Calculated properties

When TiO (space group P6$_{3}$/mmc) is calculated with RPBE, the mean density of states in a window of roughly ±0.2 eV centred on E$_{F}$ is 0.173 states/eV per atom and the average electron speed at the Fermi level is 2.000 10⁵ m/s. We ran rev-vdW-DF2 on a sheet of V3SSe2Te3 (remark: doubtful) and found that its mean density of states in a window of roughly ±0.2 eV centred on E$_{F}$ is 0.596 states/eV per atom. We ran DFT (LDA) on TlBiMo2O6 (space group Pmm2) (+3% biaxial strain in the (100) plane) and found that its mean density of states in a window of roughly ±0.2 eV centred on E$_{F}$ is 0.329 states/eV per atom. When Ti$_{2}$Ag (space group I4/mmm) (+3% uniaxial strain along [110], other dimensions held) is calculated with DFT (LDA), the mean density of states in a window of roughly ±0.2 eV centred on E$_{F}$ is 0.712 states/eV per atom, the average electron speed at the Fermi level is 3.341 10⁵ m/s, the E$_{strain}$ is 7.124 meV atom⁻¹ and the σ (uniaxial, tension positive) is 4.689 GPa. When MoZrS$_{4}$ (space group Cmmm) is calculated with TPSS, the mean density of states in a window of roughly ±0.2 eV centred on E$_{F}$ is 0.772 states/eV per atom. We ran revTPSS on Hf2CN (space group P4/mmm) (-2.4% biaxial strain in the (001) plane) and found that its mean density of states in a window of roughly ±0.2 eV centred on E$_{F}$ is 0.212 states/eV per atom, its average electron speed at the Fermi level is 9.222 10⁵ m/s, its E$_{strain}$ is 31.09 meV atom⁻¹ and its half-trace of the in-plane stress tensor (compression negative) is -18.40 GPa. When TiMoS$_{3}$Te (space group P3m1) is calculated with DFT (LDA), the mean density of states in a window of roughly ±0.2 eV centred on E$_{F}$ is 0.675 states/eV per atom and the max. atomic spin moment m$_{s}$ is 0.001 μB. When Co$_{6}$ZnGeC$_{2}$ (space group P4/mmm) is calculated with DFT-PBEsol, the mean density of states in a window of roughly ±0.2 eV centred on E$_{F}$ is 0.629 states/eV per atom.